Simulation summary

Calculations on a (001)-oriented surface of tetragonal SnTi2 (I4/mmm) (4.5 Å thick) with LDA yield a near-Fermi-level density of states (DOS, window half-width ≈ 0.2 eV) of 1.915 states/eV per atom.
Calculations on a film with its surfaces parallel to the (100) planes of SnLaMg2Ge (thickness of about 9 Å, with substitution of the outermost Mg by In) with HISS yield a calculated band gap E_g of 0.00 eV.
Calculations on a neutral O interstitial in SrAg4Ge2 (P2/m) (28-atom cell, from the pure elements) with SevenNet-l3i5 (machine-learned potential) yield a formation energy E_f of -1.69 eV.
Calculations on a (11-20)-oriented surface of trigonal CuNaBrI (P3m1) (4.3 Å thick) with BEEF-vdW yield an EA of 2.99 eV.
Calculations on a neutral Nb vacancy (11-fold site) in Nb5Ga2Sb (I4/mcm) (32-atom cell, from the pure elements) with PBEsol yield a formation energy E_f of 2.79 eV.
Calculations on a (010)-oriented surface of orthorhombic LaO2 (Immm) (13.2 Å thick) with HSE06 yield an IP of 5.70 eV.
Calculations on rhombohedral Zn6CdS7 (R3m) with r2SCAN-L yield a calculated widest DOS gap near the Fermi level E_F of 1.886 eV and a calculated HOMO-LUMO gap of 1.886 eV.
With r²SCAN, we obtain for a neutral Hg-on-Zn antisite (site 2 of 3) in rhombohedral Zn3Hg3CdTe7 (R3m) (42-atom host supercell, chemical potentials taken from the elemental phases) a formation energy E_f of 0.64 eV.
With PBEsol, we obtain for a neutral N vacancy in Ga2Al2NP3 (R3m) (32-atom cell) a calculated HOMO-LUMO gap of 0.000 eV.
With PBEsol, we obtain for a neutral Cu self-interstitial in hexagonal AlCuMg14 (P-6m2) (48-atom host supercell, chemical potentials taken from the elemental phases) a formation energy E_f of 0.23 eV.
With PBEsol, we obtain for a neutral In vacancy (next to 4 As) in In3Ga2As3Sb2 (I-4m2) (30-atom cell, from the pure elements) a formation energy E_f of 2.90 eV.
Calculations on hR24-tungsten triboride with rMS-RPBEl yield a near-Fermi-level density of states (DOS, window half-width ≈ 0.4 eV) of 0.091 states/eV per atom.